Relaxed structures from a DFT study of these cases:
- C on O's site with added H near the interface of amorphous HfO2 on amorphous InGaZnO4
- C on O's site near the interface of amorphous HfO2 on amorphous InGaZnO4

They can include metastable forms and reference structures, such as a clean host or a free molecule. Learned potentials proposed many of the starting structures, and made any amorphous part.

A periodic cell (CGa20HHf40In20O159Zn20, charge +2, net moment 1 μB), relaxed in r2SCAN:
261
Lattice="11 0 0 0 11 0 0 0 26.3517" pbc="T T T"
O 7.886 1.066 0.073
O 6.045 8.429 0.113
In 1.711 9.359 0.243
O 4.374 5.721 0.409
O 5.19 0.115 0.474
O 3.429 8.307 0.648
Ga 0.868 4.355 0.718
O 10.377 5.608 0.837
In 9.543 2.161 0.894
Zn 5.223 2.044 0.994
O 0.207 7.967 1.15
Zn 6.945 7.491 1.577
O 7.63 9.802 1.552
O 7.169 5.44 1.656
In 4.861 9.592 1.826
In 1.886 1.086 1.896
In 9.686 9.516 1.885
O 0.733 10.316 1.881
O 0.735 2.861 1.981
O 1.832 5.384 2.017
Zn 7.255 0.601 2.133
In 3.616 6.638 2.123
O 3.653 2.224 2.224
Ga 8.999 5.523 2.173
O 8.738 7.441 2.332
O 6.58 2.426 2.383
Ga 0.664 6.812 2.535
O 9.228 3.697 2.587
O 9.207 0.936 2.722
Zn 6.17 4.225 2.84
O 5.316 7.749 2.778
O 3.219 10.526 2.788
Zn 2.98 3.852 2.936
O 2.023 7.857 3.168
O 4.555 4.969 3.523
O 5.84 10.851 3.487
O 10.45 5.941 3.644
Ga 1.695 9.672 3.563
Zn 4.256 1.004 3.715
Zn 8.183 2.496 3.817
In 0.087 3.853 3.782
O 10.232 9.258 3.961
O 1.185 0.637 4.106
In 9.022 7.56 4.54
In 10.153 0.333 4.61
O 1.984 3.982 4.621
O 7.611 5.872 4.576
In 5.72 6.966 4.681
O 7.14 8.51 5.048
Ga 6.749 10.26 4.952
O 6.844 3.13 5.102
O 3.648 6.765 5.132
O 10.084 2.663 5.155
O 8.156 0.467 5.346
O 3.759 1.771 5.44
O 2.213 9.543 5.392
In 3.6 4.73 5.665
Ga 7.241 4.695 5.956
In 2.014 0.622 6.075
Zn 5.491 2.075 6.072
Ga 2.983 8.079 6.163
O 5.576 5.42 6.405
O 9.779 7.515 6.524
O 10.933 10.703 6.536
O 5.943 10.989 6.501
Zn 0.248 8.796 6.793
Ga 10.531 3.094 6.891
O 4.662 8.457 6.957
Ga 7.758 0.896 7.124
O 1.695 7.546 7.344
O 0.049 4.792 7.393
O 8.35 4.774 7.43
O 0.945 1.952 7.479
Ga 9.679 6.072 7.613
Ga 4.768 10.136 7.645
O 6.528 2.204 7.745
Zn 5.484 6.866 7.742
O 9.201 2.107 7.789
O 3.163 4.436 7.772
O 3.05 10.802 7.816
Zn 1.657 5.77 8.079
O 8.418 10.631 8.306
In 10.431 0.455 8.482
Zn 2.154 2.927 8.55
O 7.202 7.143 8.623
O 0.498 9.563 8.914
In 7.849 3.355 9.042
In 7.705 8.996 9.244
Zn 5.573 1.463 9.329
Ga 2.28 9.962 9.285
O 5.534 10.532 9.319
O 3.986 2.512 9.436
O 4.52 6.297 9.352
O 10.185 6.692 9.364
Ga 4.376 4.415 9.473
O 3.607 8.788 9.81
O 6.211 4.379 9.973
O 1.959 5.857 10.011
Ga 10.884 8.29 10.138
O 1.366 3.026 10.378
O 10.098 0.94 10.51
O 7.1 1.796 10.461
O 9.228 3.85 10.494
In 6.407 6.47 10.543
Ga 3.15 7.145 10.546
O 2.193 0.127 10.673
O 9.265 9.017 10.712
Ga 9.663 5.599 10.787
Ga 4.929 9.602 10.868
O 6.501 8.637 10.953
In 2.946 1.968 11.221
O 1.4 8.161 11.188
Ga 1.7 4.575 11.344
In 8.325 0.418 11.416
O 3.632 4.314 11.394
Zn 0.511 0.171 11.562
O 8.224 6.329 11.625
O 0.024 5.108 11.933
O 4.576 6.885 11.908
Zn 6.607 2.882 12.056
In 10.011 3.05 12.333
O 5.226 1.393 12.537
O 4.459 9.652 12.611
O 10.881 9.774 12.749
Ga 4.449 5.251 12.759
In 8.809 8.464 12.782
O 8.239 2.021 12.939
O 0.367 1.567 13.053
C 4.068 1.73 13.053
O 6.104 4.424 13.081
Ga 1.034 8.295 13.05
O 7.956 10.419 13.162
O 1.704 3.924 13.33
Zn 5.643 8.258 13.298
O 10.478 7.287 13.412
Zn 7.78 5.67 13.538
O 2.053 6.688 13.453
H 4.142 2.64 13.696
O 7.283 7.543 13.786
O 9.532 4.474 13.914
Hf 0.352 5.544 14.091
Zn 10.677 10.94 14.178
Zn 3.655 10.097 14.264
Hf 1.937 2.222 14.354
O 4.257 5.545 14.581
Hf 7.731 0.938 14.744
O 1.942 8.918 14.663
O 4.705 8.334 15.126
O 6.049 2.303 15.195
Hf 3.03 7.118 15.229
Hf 5.583 4.231 15.4
O 9.333 0.031 15.505
O 1.042 0.4 15.524
O 7.302 5.17 15.476
O 8.873 2.436 15.743
O 0.689 2.908 15.683
O 3.381 2.836 15.764
O 1.761 5.553 15.834
O 10.295 6.007 15.827
O 6.348 10.847 15.805
O 3.647 10.808 15.999
Hf 9.088 4.407 16.109
Hf 4.81 1.306 16.54
Hf 10.46 1.425 16.719
Hf 5.832 9.063 16.718
Hf 1.282 9.713 16.735
O 7.496 8.063 16.916
O 2.364 7.849 17.06
O 10.793 8.249 17.1
Hf 1.978 3.468 17.331
O 5.45 4.376 17.352
Hf 0.601 6.386 17.388
O 10.86 4.196 17.527
O 5.022 7.423 17.786
O 10.605 10.647 17.791
O 8.263 4.721 17.902
O 5.997 1.525 18.103
Hf 9.046 8.779 18.116
O 1.123 1.893 18.216
O 3.56 2.345 18.242
Hf 6.715 6.167 18.175
O 9.384 1.964 18.341
O 2.362 10.253 18.262
O 2.111 5.189 18.503
O 5.174 9.93 18.494
O 8.01 10.42 18.581
Hf 3.558 8.518 18.985
Hf 5.284 3.271 19.186
O 10.591 6.103 19.228
O 8.118 7.246 19.2
Hf 9.826 3.804 19.262
Hf 9.667 0.41 19.646
Hf 2.608 0.862 19.605
O 5.819 5.382 19.719
O 1.678 7.806 19.654
Hf 6.347 0.251 19.774
O 10.012 8.98 19.932
O 6.884 2.59 20.22
O 4.596 1.288 20.345
Hf 1.385 5.792 20.337
O 0.57 0.216 20.515
O 8.627 4.814 20.477
O 0.463 4.019 20.609
O 4.277 7.637 20.63
O 3.021 9.973 20.566
O 9.727 2.223 20.763
O 4.183 3.856 20.778
O 8.117 0.196 20.947
Hf 9.261 6.701 20.879
Hf 0.81 9.167 21.008
O 2.294 2.022 21.288
O 6.005 9.924 21.448
Hf 4.671 5.756 21.591
O 0.161 7.021 21.694
Hf 7.595 3.608 21.791
Hf 0.414 2.257 21.855
O 2.545 5.95 21.949
O 7.96 7.837 21.877
Hf 4.188 9.256 22.238
Hf 4.146 2.357 22.301
O 6.505 5.24 22.281
Hf 7.913 9.791 22.412
O 10.106 9.592 22.535
O 2.084 8.708 22.563
O 4.042 0.257 22.822
O 8.935 5.564 22.819
O 6.177 2.467 22.889
O 5.08 7.413 23.072
O 4.143 4.312 23.192
O 8.748 2.871 23.29
O 0.627 0.83 23.427
Hf 1.538 6.979 23.423
O 0.434 3.424 23.492
Hf 7.264 6.733 23.556
O 8.524 0.106 24.027
O 7.248 8.771 24.12
O 3.265 2.147 24.276
Hf 9.701 4.428 24.357
Hf 10.418 10.432 24.364
O 3.965 9.296 24.483
O 6.128 0.32 24.569
Hf 7.321 2.005 24.585
O 0.1 6.044 24.557
O 2.954 6.366 24.677
Hf 4.132 0.266 24.859
O 5.898 5.873 24.874
O 0.626 8.649 24.882
Hf 1.208 2.082 24.984
Hf 3.987 4.361 25.157
O 8.52 6.371 25.218
Hf 4.585 7.451 25.283
O 8.231 3.628 25.614
O 5.556 3.088 25.73
Hf 7.284 10.042 25.799
O 10.81 0.808 25.908
O 10.749 3.339 25.911
Hf 10.178 7.287 25.851
O 9.31 9.255 25.916
O 2.254 3.709 26.009
O 2.389 0.418 26.115
Zn 6.817 4.817 26.221

A periodic cell (CGa20HHf40In20O159Zn20, charge +2, net moment 1 μB), relaxed in r2SCAN:
261
Lattice="11 0 0 0 11 0 0 0 26.3517" pbc="T T T"
O 7.848 1.058 0.062
O 6.022 8.412 0.135
In 1.689 9.343 0.253
O 4.348 5.716 0.422
O 5.155 0.095 0.463
Ga 0.851 4.348 0.723
O 3.409 8.291 0.656
In 9.496 2.178 0.894
O 10.354 5.609 0.855
Zn 5.205 2.029 0.999
O 0.183 7.97 1.145
Zn 6.928 7.497 1.621
O 7.609 9.806 1.553
O 7.144 5.441 1.701
In 4.83 9.585 1.836
In 1.864 1.072 1.907
In 9.665 9.532 1.896
O 0.712 10.314 1.88
O 0.725 2.855 1.982
O 1.811 5.373 2.02
Zn 7.239 0.604 2.135
O 3.636 2.196 2.224
Ga 8.977 5.532 2.204
In 3.61 6.613 2.168
O 6.589 2.433 2.347
O 8.733 7.459 2.343
Ga 0.644 6.804 2.521
O 9.216 3.698 2.605
O 9.207 0.926 2.711
O 5.299 7.755 2.812
O 3.191 10.499 2.812
Zn 2.959 3.82 2.95
Zn 6.17 4.207 2.926
O 1.997 7.849 3.158
O 4.513 4.941 3.524
O 5.823 10.864 3.477
Ga 1.648 9.652 3.582
Zn 4.218 0.982 3.731
O 10.435 5.949 3.652
Zn 8.181 2.479 3.825
In 0.081 3.861 3.779
O 10.256 9.278 3.967
O 1.194 0.633 4.12
In 10.169 0.354 4.626
O 1.967 3.973 4.635
O 7.606 5.937 4.593
In 9.045 7.583 4.565
In 5.713 7.054 4.747
Ga 6.757 10.311 4.94
O 6.803 3.216 5.03
O 7.176 8.57 5.045
O 3.616 6.768 5.108
O 10.112 2.675 5.176
O 8.157 0.55 5.306
O 2.131 9.503 5.426
O 3.757 1.758 5.451
In 3.591 4.742 5.665
Ga 7.24 4.742 5.952
In 2.014 0.607 6.104
Zn 5.5 2.093 6.055
Ga 2.955 8.053 6.181
O 5.577 5.467 6.403
O 5.95 0.026 6.476
O 9.825 7.538 6.543
O 10.926 10.749 6.572
Zn 0.277 8.84 6.831
Ga 10.618 3.111 6.897
O 4.686 8.45 6.863
Ga 7.833 0.943 7.106
O 0.057 4.814 7.447
O 8.337 4.854 7.437
O 1.717 7.557 7.431
O 0.999 1.965 7.515
Ga 4.786 10.117 7.598
O 6.606 2.262 7.67
Ga 9.707 6.114 7.656
O 9.268 2.154 7.798
O 3.167 4.44 7.761
Zn 5.502 6.902 7.757
O 3.07 10.77 7.823
Zn 1.682 5.759 8.148
O 8.465 10.664 8.281
In 10.45 0.504 8.562
Zn 2.27 2.864 8.583
O 7.184 7.243 8.671
In 7.92 3.413 9.009
O 0.518 9.636 8.975
Zn 5.711 1.383 9.232
O 5.639 10.437 9.225
O 4.152 2.514 9.302
O 4.546 6.285 9.329
In 7.585 9.133 9.287
Ga 2.327 9.962 9.344
O 10.189 6.719 9.428
Ga 4.44 4.418 9.457
O 3.671 8.791 9.83
O 6.284 4.396 10.065
O 2.026 5.758 10.079
Ga 10.846 8.366 10.174
O 7.229 1.842 10.346
O 1.57 2.855 10.459
O 9.225 3.896 10.545
O 10.101 0.999 10.62
In 6.408 6.527 10.564
Ga 3.146 7.151 10.553
O 2.345 0.149 10.721
O 9.214 9.08 10.744
Ga 9.714 5.624 10.871
Ga 4.915 9.682 11.002
O 6.492 8.67 11.08
In 3.324 1.956 11.213
O 1.393 8.11 11.152
O 3.737 4.222 11.367
Ga 1.772 4.436 11.393
In 8.268 0.423 11.469
Zn 0.653 0.358 11.591
O 8.232 6.343 11.691
Zn 6.594 3.054 11.825
O 5.682 0.261 11.868
O 4.58 6.784 11.874
O 0.084 5.015 11.975
C 5.079 1.354 12.313
In 9.942 3.002 12.366
O 4.077 9.275 12.618
In 8.66 8.388 12.746
O 0.104 9.877 12.723
Ga 4.402 5.203 12.779
O 8.108 2.031 12.971
Ga 1.035 8.316 13.021
O 0.351 1.616 13.179
O 6.045 4.375 13.15
O 1.922 3.873 13.328
O 10.444 7.309 13.344
Zn 5.447 8.128 13.339
O 8.204 10.426 13.275
H 5.25 1.593 13.366
O 2.014 6.737 13.512
Zn 7.677 5.657 13.583
O 7.133 7.535 13.834
O 9.506 4.476 13.911
Hf 0.336 5.56 14.068
Zn 3.471 10.007 14.237
Zn 10.524 10.863 14.18
Hf 1.97 2.131 14.432
O 4.298 5.723 14.577
Hf 7.722 0.953 14.795
O 1.82 8.889 14.826
O 3.447 0.733 14.925
O 6.087 2.361 15.263
Hf 2.958 7.138 15.313
O 4.544 8.52 15.279
Hf 5.46 4.271 15.424
O 7.241 5.179 15.52
O 9.259 0.018 15.626
O 0.892 0.304 15.613
O 8.915 2.443 15.729
O 0.776 2.849 15.76
O 3.506 3.13 15.75
O 10.263 6.002 15.79
O 6.147 10.865 15.768
O 1.723 5.531 15.85
Hf 9.029 4.422 16.094
Hf 4.769 1.397 16.445
Hf 10.462 1.424 16.764
Hf 5.87 9.035 16.773
Hf 1.093 9.637 16.789
O 7.492 7.972 16.945
O 2.248 7.785 17.155
O 10.652 8.178 17.159
Hf 1.988 3.517 17.342
O 5.442 4.398 17.392
Hf 0.517 6.339 17.407
O 10.817 4.196 17.51
O 4.987 7.402 17.766
O 8.25 4.712 17.92
O 10.568 10.624 17.887
O 2.497 10.328 17.999
O 5.938 1.512 18.055
O 3.53 2.331 18.164
Hf 6.681 6.121 18.182
Hf 8.968 8.726 18.206
O 1.094 1.928 18.264
O 9.336 1.951 18.367
O 2.064 5.202 18.528
O 5.143 9.904 18.474
O 7.926 10.39 18.578
Hf 3.497 8.498 18.957
Hf 5.242 3.249 19.183
Hf 9.801 3.8 19.271
O 10.535 6.079 19.257
O 8.046 7.207 19.264
Hf 2.561 0.852 19.555
Hf 9.609 0.41 19.674
O 5.785 5.353 19.745
O 1.602 7.836 19.67
Hf 6.299 0.253 19.761
O 9.934 8.943 19.995
O 6.835 2.542 20.203
O 4.534 1.281 20.297
Hf 1.34 5.808 20.367
O 0.52 0.195 20.504
O 8.591 4.776 20.5
O 2.951 9.968 20.478
O 0.434 4.022 20.626
O 4.217 7.62 20.603
O 9.689 2.217 20.79
O 4.134 3.835 20.771
Hf 9.215 6.671 20.929
O 8.057 0.19 20.955
Hf 0.74 9.166 21.044
O 2.256 1.999 21.256
O 5.953 9.912 21.424
Hf 4.638 5.738 21.597
O 0.124 7.011 21.724
Hf 7.539 3.568 21.787
Hf 0.39 2.251 21.857
O 7.913 7.83 21.899
O 2.512 5.953 21.966
Hf 4.144 9.23 22.214
Hf 4.093 2.337 22.295
O 6.474 5.212 22.295
Hf 7.859 9.784 22.424
O 10.062 9.585 22.548
O 2.056 8.709 22.554
O 3.99 0.227 22.797
O 8.909 5.581 22.834
O 6.119 2.435 22.87
O 5.045 7.396 23.051
O 4.104 4.296 23.191
O 8.672 2.886 23.317
O 0.589 0.821 23.425
O 0.382 3.413 23.495
Hf 1.507 6.984 23.451
Hf 7.223 6.721 23.568
O 8.48 0.09 24.028
O 7.186 8.761 24.129
O 3.218 2.118 24.256
Hf 9.657 4.425 24.378
Hf 10.371 10.431 24.379
O 3.936 9.273 24.471
O 6.084 0.313 24.56
Hf 7.248 2.017 24.61
O 0.068 6.037 24.57
O 2.929 6.359 24.687
Hf 4.088 0.244 24.845
O 5.859 5.858 24.883
O 0.598 8.638 24.882
Hf 1.171 2.072 24.986
Hf 3.963 4.364 25.162
O 8.482 6.352 25.233
Hf 4.558 7.447 25.307
O 5.525 3.069 25.716
O 8.199 3.624 25.655
Hf 7.242 10.038 25.805
O 10.767 0.811 25.907
O 10.722 3.344 25.916
Hf 10.142 7.283 25.863
O 9.273 9.245 25.91
O 2.231 3.699 26
O 2.355 0.402 26.108
Zn 6.792 4.836 26.262

A periodic cell (CGa20HHf40In20O159Zn20, charge +2, net moment 1 μB), relaxed in r2SCAN:
261
Lattice="11 0 0 0 11 0 0 0 26.3517" pbc="T T T"
O 7.836 1.026 0.063
O 6.033 8.386 0.115
In 1.712 9.305 0.235
O 5.164 0.075 0.448
O 4.387 5.703 0.438
Ga 0.879 4.341 0.711
O 3.43 8.263 0.666
In 9.491 2.182 0.881
O 10.367 5.591 0.889
Zn 5.226 2.007 0.989
O 0.211 7.958 1.119
O 7.624 9.768 1.54
Zn 6.998 7.559 1.625
O 7.194 5.476 1.69
In 4.828 9.573 1.818
In 1.885 1.054 1.894
In 9.701 9.568 1.866
O 0.744 10.303 1.85
O 0.774 2.862 1.988
O 1.848 5.38 1.981
Zn 7.266 0.598 2.069
O 3.662 2.167 2.188
In 3.648 6.607 2.204
Ga 9.002 5.533 2.265
O 8.808 7.479 2.329
O 6.61 2.432 2.365
Ga 0.668 6.786 2.482
O 9.246 0.875 2.643
O 9.226 3.681 2.643
Zn 6.162 4.233 2.79
O 5.361 7.765 2.792
O 3.206 10.472 2.826
Zn 2.943 3.784 2.891
O 1.996 7.845 3.145
O 5.856 10.87 3.402
O 4.52 4.884 3.462
Ga 1.625 9.639 3.572
Zn 4.249 0.966 3.701
O 10.479 5.948 3.655
Zn 8.141 2.486 3.839
In 0.115 3.86 3.779
O 10.356 9.319 3.946
O 1.233 0.66 4.086
O 7.701 5.998 4.528
In 9.149 7.626 4.535
In 10.212 0.409 4.589
O 2.005 4.005 4.596
In 5.815 7.188 4.746
Ga 6.87 10.393 4.829
O 3.696 6.825 4.945
O 7.309 8.664 5.008
O 6.832 3.248 5.109
O 8.206 0.675 5.246
O 10.18 2.671 5.184
O 3.775 1.764 5.394
O 2.118 9.494 5.428
In 3.678 4.81 5.535
Ga 7.301 4.829 5.89
In 2.053 0.671 6.064
Zn 5.47 2.173 6.067
Ga 3.013 8.036 6.089
O 6.017 0.115 6.325
O 5.681 5.632 6.332
O 9.911 7.576 6.513
O 0.007 10.786 6.516
O 4.771 8.472 6.714
Zn 0.399 8.853 6.758
Ga 10.621 3.119 6.909
Ga 7.777 0.994 7.086
O 0.093 4.817 7.422
O 8.366 4.925 7.405
O 1.828 7.519 7.385
Ga 4.914 10.151 7.416
O 1 1.992 7.556
O 3.321 4.596 7.574
Ga 9.779 6.139 7.603
Zn 5.611 6.992 7.73
O 3.217 10.809 7.722
O 6.479 2.228 7.759
O 9.208 2.214 7.781
Zn 1.756 5.693 8.028
O 8.528 10.649 8.109
In 10.454 0.478 8.457
O 7.247 7.277 8.735
In 7.829 3.503 8.939
O 0.6 9.579 8.882
O 5.887 10.287 8.975
Zn 1.972 2.475 9.082
Ga 4.243 4.636 9.247
In 7.739 9.156 9.242
Ga 2.362 10.121 9.218
O 4.582 6.557 9.316
Zn 5.523 1.563 9.41
O 10.285 6.705 9.357
O 3.894 2.78 9.506
O 6.131 4.531 9.934
O 2.412 5.548 10.011
O 3.576 9.015 10.045
Ga 10.956 8.333 10.099
O 2.036 0.593 10.227
O 7.173 2.031 10.372
O 10.112 0.969 10.462
Ga 3.187 7.224 10.528
O 9.029 4.009 10.637
In 6.391 6.587 10.583
O 9.32 9.05 10.655
Ga 5.063 9.935 10.655
O 1.284 2.967 10.846
Ga 9.669 5.724 10.822
O 4.948 0.669 11.089
O 1.435 7.915 11.146
O 6.373 8.806 11.27
In 8.318 0.668 11.393
In 3.308 2 11.443
Zn 0.628 0.32 11.518
Ga 1.787 4.585 11.532
O 8.24 6.513 11.646
Zn 6.991 3.421 11.796
O 0.083 5.273 11.911
O 4.575 6.922 11.947
O 3.587 4.135 11.96
In 10.167 3.146 12.309
O 0.146 9.77 12.625
In 8.852 8.537 12.71
O 8.22 2.193 12.908
Ga 4.449 5.369 12.935
O 3.059 10.575 12.937
O 0.172 1.468 13.118
O 6.23 4.638 13.1
Ga 1.131 8.231 13.056
O 8.067 10.52 13.063
Zn 5.74 8.193 13.212
C 3.314 0.842 13.314
O 10.495 7.372 13.449
O 1.379 3.9 13.498
O 2.163 6.674 13.551
Zn 7.946 5.829 13.668
H 4.319 0.981 13.755
O 9.539 4.523 13.934
O 7.415 7.671 13.904
Hf 0.38 5.635 14.145
Zn 10.667 10.775 14.129
Hf 1.649 2.165 14.425
Hf 7.713 0.931 14.663
Zn 3.285 9.897 14.697
O 4.344 5.532 14.778
O 4.636 8.428 14.791
O 5.94 2.254 14.998
O 1.742 8.715 14.959
Hf 5.788 4.219 15.306
O 9.313 10.962 15.436
O 0.97 0.282 15.626
O 7.435 5.224 15.635
Hf 3.108 7.056 15.578
O 3.138 2.643 15.744
O 6.404 10.819 15.72
O 8.704 2.354 15.796
O 0.368 2.841 15.795
O 1.758 5.497 15.936
O 10.301 5.979 15.86
Hf 9.239 4.276 16.119
O 3.911 10.609 16.324
Hf 4.759 1.361 16.494
Hf 10.307 1.281 16.739
Hf 5.642 9.136 16.665
Hf 0.975 9.559 16.864
O 7.218 7.95 17.082
O 5.482 4.146 17.237
O 4.48 7.48 17.236
O 10.51 8.122 17.225
O 2.049 7.759 17.261
Hf 1.884 3.41 17.368
Hf 0.496 6.319 17.498
O 10.853 4.214 17.619
O 8.335 4.617 17.926
O 10.419 10.555 17.868
Hf 6.856 5.982 18.037
O 5.884 1.408 18.073
O 3.486 2.332 18.241
Hf 8.837 8.691 18.235
O 1.041 1.836 18.268
O 2.183 10.178 18.275
O 9.336 1.926 18.383
O 2.069 5.12 18.588
O 5.152 9.7 18.598
O 7.883 10.396 18.638
Hf 3.388 8.473 18.968
Hf 5.221 3.212 19.159
O 8.076 7.07 19.233
Hf 9.816 3.741 19.342
O 10.536 6.016 19.348
O 5.753 5.319 19.527
Hf 2.523 0.811 19.591
Hf 9.549 0.365 19.707
Hf 6.235 0.141 19.805
O 1.55 7.758 19.762
O 9.867 8.924 20.006
O 6.812 2.509 20.182
O 4.512 1.228 20.325
Hf 1.35 5.732 20.413
O 8.579 4.718 20.526
O 4.189 7.53 20.546
O 0.462 0.165 20.551
O 2.951 9.923 20.558
O 0.429 3.945 20.683
O 9.638 2.171 20.831
O 4.156 3.818 20.772
O 8.008 0.166 21.004
Hf 9.216 6.607 20.963
Hf 0.693 9.118 21.079
O 2.235 1.958 21.277
O 5.936 9.837 21.463
Hf 4.624 5.715 21.562
Hf 7.511 3.489 21.774
O 0.101 6.956 21.786
Hf 0.363 2.166 21.879
O 7.89 7.787 21.876
O 2.515 5.912 22.009
O 6.471 5.187 22.208
Hf 4.112 9.197 22.229
Hf 4.08 2.307 22.294
Hf 7.856 9.735 22.442
O 2.025 8.668 22.582
O 10.052 9.532 22.565
O 3.99 0.186 22.807
O 6.097 2.392 22.87
O 8.898 5.556 22.86
O 5.032 7.349 23.038
O 4.11 4.263 23.197
O 8.633 2.856 23.342
O 0.602 0.763 23.445
O 0.355 3.349 23.507
Hf 7.199 6.678 23.538
Hf 1.495 6.946 23.48
O 8.484 0.028 24.046
O 7.189 8.697 24.129
O 3.209 2.076 24.245
Hf 9.659 4.372 24.38
Hf 10.373 10.388 24.397
O 6.091 0.263 24.54
O 3.919 9.236 24.486
Hf 7.207 1.997 24.632
O 0.054 5.989 24.6
O 2.928 6.328 24.717
Hf 4.091 0.215 24.842
O 5.846 5.796 24.853
O 0.588 8.592 24.887
Hf 1.18 2.039 24.997
Hf 3.997 4.341 25.165
O 8.45 6.303 25.257
Hf 4.56 7.412 25.317
O 5.532 3.001 25.685
O 8.222 3.577 25.7
Hf 7.248 9.999 25.789
O 10.756 0.792 25.911
O 10.743 3.331 25.93
Hf 10.129 7.242 25.883
O 9.276 9.209 25.914
O 2.256 3.668 25.994
O 2.357 0.372 26.101
Zn 6.925 4.94 26.222
